Computed values

Compound & Space group & Case & Theory & Remark & Net spin moment of the cell [μB] & Largest spin moment on one atom [μB] \\
\hline
SrI$_{4}$ & No. 2 & point defect V$_\text{I}^{×}$ (next to 2 I and 1 Sr), periodic cell with 30 atoms & GGA-PBEsol & doubtful: the moment doesn't fit the electron count, so bands are partly filled on this k-mesh & 0.754 & 0.280 \\
HgAl$_{2}$S$_{4}$ & No. 82 & point defect Cd$_\text{Al}$ (site 1 of 2), 1 out of 10 & EV93 & - & 0.995 & 0.087 \\